Computed values

Within GGA-PBEsol, In2GaAl2P5 (I-4m2) is found to have a formation enthalpy of -0.38 eV/atom.

Ba4PI4Br (C2/m) (biaxially strained by +0.8% in the (100) plane) was studied in HSE, where its calculated smallest valence-to-conduction band gap at the same k-point equals 2.431 eV.

CdVPd2 (P4/mmm) was studied in HSE, where its lowest q = 0 optical phonon frequency ν_opt (minus sign if imaginary) equals 95.23 cm⁻¹.

YAu2In2 (I4/mmm) was studied in GGA-PBEsol, where its near-Fermi-level density of states (DOS, window half-width ≈ 0.2 eV) equals 0.469 states/eV per atom, its direction-averaged ωp equals 5.741 eV, its ħω_p,ab equals 6.239 eV, its free-carrier plasma energy in the c direction equals 4.584 eV, its directionally averaged resistivity–mean free path product equals 12.67 10⁻¹⁶ Ω m² and its (ρλ)_ab equals 10.81 10⁻¹⁶ Ω m².

La2AlSi2 (Immm) (on the lattice of La2InSi2) was studied in GGA-PBEsol, where its near-Fermi-level density of states (DOS, window half-width ≈ 0.2 eV) equals 0.790 states/eV per atom, its direction-averaged ωp equals 3.286 eV and its directionally averaged resistivity–mean free path product equals 18.01 10⁻¹⁶ Ω m².

Within GGA-PBEsol, Zn3SiGe2P6 (C2) is found to have a formation enthalpy of -0.22 eV/atom.

Within mTASK, NaAlTe2 (P-4m2) (remark: doubtful) is found to have a directional harmonic mean hole mass ⟨1/mh*⟩⁻¹ of 1.038 m_e.

Within HSE06+D3(BJ), HfZrS4 (P-3m1) (+2.25% biaxial (0001) strain at constant perpendicular cell length) is found to have a calculated band gap of 1.84 eV.